Simulation summary

Crystal & System & Theory & Remark & Result \\
\hline
HfO2 on SiO2/Si(001) & Si atom (bonded to 3 O at 1.66 to 1.67 Å and 1 Hf at 3.08 Å; 1.4 Å from the defect's centre; 2.6 Å into the amorphous SiO2 from the Si/SiO2 interface at the channel's lower face) at an O vacancy (charge 0; 2.6 Å into the amorphous SiO2 from the SiO2/HfO2 interface nearest the channel's lower face) in a stack & r2SCAN ΔSCF on HSE06 geometries & atoms' shifts narrowly missed their lab check; one small model of the interface; the frozen core made Si's shifts 12% too large in test molecules & Si 2p core-level shift (CLS) referenced to the same atom in the defect-free cell -1.44 eV \\
SiO2-covered Si(110) & Si atom (bonded to 1 O at 1.66 Å and 3 Si at 2.32 to 2.35 Å; 4.9 Å from the defect's centre; 1.1 Å into the Si from the interface) at interstitial H (charge -1; 0.3 Å into the Si from the interface) in a stack & HSE06 ΔSCF & atoms' shifts narrowly missed their lab check; one small model of the interface; the frozen core made Si's shifts 12% too large in test molecules & Si 2p core-level shift (CLS) referenced to the same atom in the defect-free cell -0.29 eV \\
SiO2 on the (0001) and (000-1) surfaces of 4H-SiC & Si atom (bonded to 3 C at 1.86 to 1.97 Å; 1.9 Å from the defect's centre; 6.4 Å into the 4H-SiC from the interface at the C face (000-1) of 4H-SiC) at a C vacancy (charge 0; 6.4 Å into the 4H-SiC from the interface at the Si face (0001) of 4H-SiC) in a stack & r2SCAN ΔSCF on HSE06 geometries & atoms' shifts narrowly missed their lab check; one small model of the interface; the frozen core made Si's shifts 12% too large in test molecules & Si 2p BE shift (reference: mean peak position inside defect-free 4H-SiC) -0.48 eV \\
Si0.75Ge0.25(001) channel strained to Si with HfO2/SiO2 as gate dielectric & Si atom (bonded to 2 O at 1.64 to 1.67 Å and 2 Si at 2.34 to 2.39 Å; bonded to the added O; 0.4 Å into the Si0.75Ge0.25 from the Si0.75Ge0.25/SiO2 interface at the channel's upper face) at an O vacancy with added H and OH (charge 0; 0.2 Å into the amorphous SiO2 from the Si0.75Ge0.25/SiO2 interface at the channel's upper face) in a stack & r2SCAN ΔSCF on HSE06 geometries & atoms' shifts narrowly missed their lab check; one small model of the interface; the alloy is an ordered stand-in; the frozen core made Si's shifts 12% too large in test molecules & Si 2p core-level shift (CLS) referenced to the same atom in the defect-free cell 0.10 eV \\